Calculated properties

Within r²SCAN, a Ga atom (bonded to 4 O; 3.46 Å from the defect) at an O vacancy holding two H (charge +2; as one H on metal and a hydroxyl; the missing O was bonded to 1 In, 1 Ga and 1 Zn; nearest metals In at 2.0 Å, Ga at 2.0 Å, Zn at 2.5 Å, Zn at 2.9 Å and Ga at 2.9 Å) in amorphous InGaZnO4 (cooled at 3 K/ps) (remark: such values missed their lab check; a learned potential made the glass) is found to have a quadrupole coupling C_Q of ⁷¹Ga of -18.0 MHz and a field-gradient asymmetry η of 0.20.